| Formula | Space group | Method | Remark | Hole mass (harmonic mean over directions) [m_e] |
|---|---|---|---|---|
| PdK₂S₂ | Cmc2₁ | LDA | doubtful | 1.560 |